First-principles data

At the B2GP-PLYP-D3(BJ)//ωB97X-D3(BJ) level, the gas-phase dissociation SO2Cl → SO2 + Cl (remark: not checked against measurements) shows a bond strength (BDE, 0 K) of 0.38 eV.
According to DFT-HSE06, nitrogen incorporated on the oxygen sublattice (NO) in ZrSiO<sub>4</sub> (zirconium orthosilicate) [I4<sub>1</sub>/amd] (charge 0, spin 1/2, about Cs symmetry) has a combined contribution of all nitrogen atoms to the net spin magnetisation of 0.87 electrons, a combined contribution of all oxygen atoms to the net spin magnetisation of 0.13 electrons, a combined contribution of all silicon atoms to the net spin magnetisation of 0.01 electrons and a combined contribution of all zirconium atoms to the net spin magnetisation of -0.01 electrons.
At the r²SCAN with spin–orbit coupling + Boltzmann transport with a constant relaxation time level, YNiGe<sub>2</sub> [Cmcm] (r2SCAN structure, axes a < c < b) (remark: the same calculation in r2SCAN missed its lab check on Hall coefficients for a constant mean free path; a component's sign depends on the scattering that is assumed) shows a weak-field ordinary Hall coefficient at 295 K with the magnetic field along the a axis of 4.94 ×10⁻¹⁰ m³/C, a low-field ordinary Hall constant at 295 K for a field applied along the b direction (positive if hole-like) of 0.357 ×10⁻¹⁰ m³/C, an initial slope dρ_H/dB of the ordinary Hall resistivity at 295 K for B ∥ c (negative if electron-like) of 1.13 ×10⁻¹⁰ m³/C and a directional mean of the ordinary Hall coefficient for ω<sub>cτ</sub> ≪ 1 at 295 K (R<sub>H</sub> < 0 for electrons) of 2.14 ×10⁻¹⁰ m³/C.
According to rev-vdW-DF2, loss of one Cl atom from adsorbed SiCl<sub>3</sub>F to the surface, forming SiCl<sub>2</sub>F* and Cl*, on Si-terminated Mo<sub>3</sub>Si(110) (remark: not checked against measurements) has a reaction energy relative to isolated adsorbed species, without coadsorbate interactions of -1.11 eV.
According to RPBE, a Si dangling bond (backed by three N) near the interface of SiO2 on Si3N4 (2.0 Å into the amorphous Si3N4 from interface 1, total charge 0, reaction: Si-H → bare Si + H on a nearby anion) (remark: one path at one site in one model; not checked against measurements) has an activation energy of the forward reaction of 3.10 eV.
At the HSE06 on r²SCAN geometries level, an O atom (bonded to 4 In; 3.52 Å from the defect) at an O vacancy (charge +2; the missing O was bonded to 3 In and 1 Zn; nearest metals In at 2.4 Å, In at 2.6 Å, Zn at 2.6 Å, In at 2.7 Å and In at 3.3 Å) in amorphous multicomponent oxide with In, Ga and Zn cations in a mole ratio of 4:1:1 (remark: such values missed their lab check; a learned potential made the glass) shows a C_Q (e²qQ/h) of ¹⁷O of -2.58 MHz.
According to r²SCAN+rVV10, a free-standing (011) film of 8 cation layers cut from polar orthorhombic (Pca21) HfO2 (polar axis c, with 1 × (O added as a peroxide) on each face per 37 Å² cell) (remark: not checked against measurements; it may have no barrier to the lower form; only metastable) has a cation sublattice layer spacing L1–L2 (L1 at the positive face of the polarization P) of 1.303 Å, a cation sublattice layer spacing L2–L3 (L1 at the positive face of the polarization P) of 2.053 Å, a cation sublattice layer spacing L3–L4 (L1 at the positive face of the polarization P) of 1.716 Å, a cation sublattice layer spacing L4–L5 (L1 at the positive face of the polarization P) of 1.852 Å, a cation sublattice layer spacing L5–L6 (L1 at the positive face of the polarization P) of 1.686 Å and a cation sublattice layer spacing L6–L7 (L1 at the positive face of the polarization P) of 2.210 Å.
At the rev-vdW-DF2//r²SCAN+rVV10 level, the reaction WF6 → WF5* + F* (opening one of the surface's Si-N bonds) on a-Si<sub>3</sub>N<sub>4</sub> surface bearing 4.3 NH<sub>2</sub> groups and 4.3 NH groups per nm² (1.16 nm² cell) (remark: not checked against measurements; its edge-sharing tetrahedra may be unusually reactive; one patch of a glass that a learned potential made; the slab has a lower form) shows an energy of the adsorbed products relative to the separated reactants of -1.44 eV.
According to optB88-vdW//r²SCAN+rVV10, the reaction O-H* + HfCp(OMe)3 → O-Hf(C5H5)(OMe)2* + MeOH (HfCp(OMe)3 = (cyclopentadienyl)trimethoxohafnium) on methylated a-SiO<sub>2</sub> (SiOCH model) with 2.8 Si-CH<sub>3</sub> and 1.4 OH per nm² (1.45 nm² cell) (remark: r2SCAN+rVV10 missed its lab check on barriers; one patch of a glass that a learned potential made; the slab may have a lower form) has an E<sub>TS</sub> − E<sub>IS</sub>, with the adsorbed state as initial state (IS) of 0.23 eV and an E<sub>TS</sub> − E(separated reactants) of -1.01 eV.
At the r²SCAN+rVV10 level, the reaction GeH3C4H9(g) → GeH2C4H9* + H* (dissociative adsorption) at the two atoms of one dimer (bare Si and bare Si) on clean Si(001)-(2×1) (2.36 nm² cell) shows a new Ge-Si bond length in the product of 2.38 Å and a new H-Si bond length in the product of 1.49 Å.
According to HSE06 on r²SCAN geometries, an O atom (bonded to 1 In and 2 Ga at 1.83 to 2.14 Å) (the 2nd highest in coupling of 3 such) in amorphous multicomponent oxide with In, Ga and Zn cations in a mole ratio of 1:4:1 (defect-free, quenched sample 2) (remark: such values missed their lab check; a learned potential made the glass) has a C_Q (e²qQ/h) of ¹⁷O of 6.43 MHz.
At the transition-state theory on r²SCAN+rVV10 level, the reaction RuCp2 → C10H9Ru* + H* (by C-H scission, with the H going to the surface's N; RuCp2 = bis(cyclopentadienyl)ruthenium) at a full inhibitor layer of acetic acid (bound by AcOH → C2H3O2* + ½ H2; 5.6 per nm²) on TiN(100) (clean surface) (1.78 nm² cell, gas at 10 Pa) (remark: not checked against measurements; a higher saddle may lie on the way; a product has no bond to the surface, and might desorb; with estimated vibrations) shows a log10(k<sub>rev</sub>/s⁻¹) at 250 °C of 6.4.
At the ωB97M-V//ωB97X-D3(BJ) level, the appearance of H⁺ from gaseous SiH<sub>2</sub>ClI under electron impact (co-products: SiHClI + 2 e⁻) (remark: not checked against measurements) shows a thermodynamic threshold energy at 0 K of 17.25 eV.
According to ωB97X-D3(BJ), gaseous (CF3)2CO⁻ (doublet, anion of: hexafluoroacetone) has a length of the shortest C-F bond of 1.345 Å, a maximum C–F bond length of 1.382 Å, a shortest C–C bond distance of 1.482 Å, a longest bond distance R(C–C) of 1.489 Å and a bond length r(C-O) of 1.280 Å.
According to DD-RSH-CAM, molybdenum incorporated on the gallium sublattice (MoGa) in GaAl<sub>7</sub>N<sub>8</sub> [Cm] (an ordered alloy) (remark: less sure for a partly filled d or f shell) has an acceptor ionization energy (−/0) of 4.75 eV, a (−/0) defect level below the bottom of the conduction band of 1.24 eV, a (2−/−) defect level above the top of the valence band of 5.62 eV and a (2−/−) defect level below the bottom of the conduction band of 0.37 eV.
According to DFT-r2SCAN, an In atom (with a share of the trapped electrons; neighbours O at 2.10, 2.17 and 2.28 Å; nearest metal Ga at 2.66 Å; 1.72 Å from the defect) at an O vacancy holding one H (charge -1; as H on metal; the missing O was bonded to 1 In, 2 Ga and 1 Zn; nearest metals Ga at 1.3 Å, In at 1.7 Å, Zn at 2.7 Å, Ga at 3.1 Å and Zn at 3.3 Å) in amorphous multicomponent oxide with In, Ga and Zn cations in a mole ratio of 2:1:3 (remark: such values missed their lab check, which had only other elements; a learned potential made the glass; metals trap two of the electrons, and in HSE06 such forms are almost never as stable as charge +1; the sign means little, as η is near 1) has a ¹¹⁵In C_Q of -312 MHz and an electric field gradient asymmetry parameter of 0.95.
At the PBE0-D3(BJ)//ωB97X-D3(BJ) level, the gas-phase dissociative ionization e⁻ + Rh(Me-amd)(CO) → Rh(CO)⁺ + Me-amd + 2 e⁻ (Me-amd: N,N'-dimethylacetamidinato) (remark: not checked against measurements) shows a thermodynamic threshold energy at 0 K of 10.89 eV.
At the HSE06 ΔSCF level, the mean line of the regular O atoms inside the amorphous Al2O3 in a stack of In-terminated InP(001)/Al<sub>2</sub>O<sub>3</sub> heterostructure (remark: one small model of the interface) shows an O 1s BE referenced to the InP VBM (calibrated to a single experimental peak) of 529.88 eV.
According to r²SCAN-D4/SMD//B3LYP-D4, Si–N bond cleavage by F⁻ in the silicon nitride cluster model Si(NH<sub>2</sub>)<sub>2</sub>F-NH<sub>2</sub> in aqueous solution (3 further explicit waters, etchant at 1 mol/L, associative path) (remark: this method missed its lab check; the change with temperature is unreliable; ωB97M-V's Si-N barriers are far below those from measured etch rates) has a log10 of the per-bond transition state theory rate in s⁻¹ at 80 °C in 1 M etchant of 0.4.
According to ωB97M-V//PBE0-D3(BJ), the gas-phase reaction Pb(OMe)2 → PbH(OMe) + HCHO (remark: not checked against measurements) has a heat of reaction at 298 K (ΔH, negative if exothermic) of 143.2 kJ/mol, a reaction free energy at 298 K and 1 bar of 100 kJ/mol, a reaction free energy at 500 K and 1 bar of 68 kJ/mol and a reaction free energy at 700 K and 1 bar of 36 kJ/mol.
At the DFT-r2SCAN level, an extra Li atom in amorphous Ta50Si20N30 (relaxed from the largest voids, mean over sites) (remark: this method missed its lab check; a learned potential made the glass; single hops understate the barrier to diffusion) shows an E<sub>m</sub> of the easiest single hop of 1.09 eV and a formation energy of the saddle-point configuration of the lowest-barrier hop, with μ_Li = E(bulk Li) of 1.05 eV.
At the ωB97M-V/SMD//B3LYP-D4 with no outer waters level, [Fe(C<sub>3</sub>H<sub>4</sub>N<sub>2</sub>)<sub>2</sub>(H<sub>2</sub>O)<sub>4</sub>]3+ in water (octahedral, sextet, ligand bound by 2 ring N, protonated at ring N ×2; ligand, in any protonation state: pyrazole) shows a Wiberg index of the bond between iron and the ligand's endocyclic nitrogen of 0.34, a lowest Fe–OH2 Wiberg bond index of 0.21 and a greatest Fe–O<sub>w</sub> Wiberg index among the water ligands of 0.25.
According to DFT (LDA), Zn-Sn co-doped wurtzite AlN with 12.5% Zn and 12.5% Sn on the cation sites (stress-free, one quasi-random Al36Zn6Sn6N48 cell, single domain) (remark: the same calculation in r2SCAN+rVV10 missed its lab check) has a d33 of 6.4 pm/V, a d31 of -2.8 pm/V, a d15 of -4.4 pm/V and a thin-film piezoelectric coefficient d33,f along c, substrate-clamped of 4.60 pm/V.
According to HSE06 on r²SCAN geometries, an O atom (neighbours Ga at 1.86 Å (which has 3 O), Ga at 1.88 Å (4 O), In at 2.23 Å (5 O); 3.09 Å from the defect) at an O vacancy (charge +1; the missing O was bonded to 1 In, 1 Ga and 1 Zn; nearest metals Ga at 1.7 Å, Zn at 2.0 Å, In at 2.5 Å, Ga at 3.1 Å and In at 3.4 Å) in amorphous multicomponent oxide with In, Ga and Zn cations in a mole ratio of 1:3:2 (remark: not checked against measurements; a learned potential made the glass; this form is never the stable one in HSE06) has a ¹⁷O isotropic hyperfine coupling constant of -50.2 MHz, a ¹⁷O hyperfine tensor eigenvalue closest to zero of -35.3 MHz, a ¹⁷O hyperfine principal value (intermediate in magnitude) of -35.7 MHz and a largest-magnitude ¹⁷O A-tensor principal component of -79.6 MHz.
According to HSE06 (partly with r²SCAN force constants) + T-matrix and Boltzmann transport, interstitial B in zinc-blende GeSi [F-43m] (ordered model, charge +1, no free-carrier scattering, 1e20 defects/cm³) (remark: the same calculation in r2SCAN missed its lab check on dopants that give free carriers; from a small supercell, whose images affect the defect strongly; the real, disordered material conducts heat much less well) has a 300 K lattice thermal conductivity with phonon MFPs boundary-limited to 20 nm of 8.02 W/mK, a 300 K lattice thermal conductivity with phonon MFPs boundary-limited to 100 nm of 17.5 W/mK and a 300 K lattice thermal conductivity with phonon MFPs boundary-limited to 1000 nm of 40.8 W/mK.
According to PBE0-D3(BJ)//ωB97X-D3(BJ), the gas-phase dissociative ionization e⁻ + RuH → Ru⁺ + H + 2 e⁻ (remark: not checked against measurements; includes a large, rough spin-orbit shift; an atom's spin-orbit lowering may be too small) has a thermodynamic threshold energy at 0 K of 9.87 eV.
At the harmonic transition-state theory on r²SCAN+rVV10//rev-vdW-DF2 level, Al(Me-amd)Cl2* → AlCl2* + Me-amd* on Al/Rh-terminated RhAl(110) (Me-amd: N,N'-dimethylacetamidinate) (remark: the same calculation in rev-vdW-DF2 missed its lab check on barriers; a lower minimum than the products' lies just after the saddle) shows a log10 of the reverse rate constant in s⁻¹ at 300 °C, per site at unit coverages of 12.0.
According to ωB97M-V//ωB97X-D3(BJ), gaseous As(NH2)⁻ (anion of: amidoarsenic) has a GS spin multiplicity of 2.
According to HSE06 ΔSCF on r²SCAN+rVV10 geometries, an O atom (bonded to H and C, and to Zr of the surface) of intact adsorbed HCOOH on clean m-ZrO<sub>2</sub>(-111) (coverage 0.75 per nm²) (remark: its lab check passed, but had no case like this; at best metastable, as a reacted form is lower) has a BE(O 1s) relative to E<sub>vac</sub> of the surface prior to adsorption (single-line experimental calibration) of 538.55 eV and an O 1s chemical shift referenced to the substrate's own O 1s line of 3.37 eV.
According to RPBE//rev-vdW-DF2, the decomposition of surface-bound MoF<sub>6</sub> to surface-bound MoF<sub>5</sub> and F on Mo(110) with 23.2 coadsorbed B atoms per nm² (1.12 nm² cell) (remark: only an estimate, as no saddle converged) has an E<sub>TS</sub> − E(gas-phase reactant) of -0.20 eV.
At the CCSD(T)//ωB97X-D3(BJ) level, dissociative electron ionisation of an isolated AsOI<sub>2</sub> molecule into AsOI⁺, atomic iodine and 2 outgoing electrons (remark: not checked against measurements) shows a thermodynamic threshold energy at 0 K of 9.78 eV.
At the HSE06 ΔSCF on r²SCAN+rVV10 geometries level, a surface Ga atom (bonded to 3 O, and to Cl of the adsorbate; 0.1 Å below the adsorbate-free surface's top heavy atom; one of 2 alike) beside the adsorbed product of the step MoO2Cl2 → MoO2Cl* + Cl* on bare β-Ga2O3(010) (coverage 0.73 per nm²) (remark: its lab check passed, but had no case like this; the surface is metastable, as it has a lower form; its calibration, in a metal, may not carry over; the product may have lower forms) shows a BE(Ga 2p3/2) relative to E<sub>vac</sub> of the surface prior to adsorption (single-line experimental calibration) of 1123.89 eV.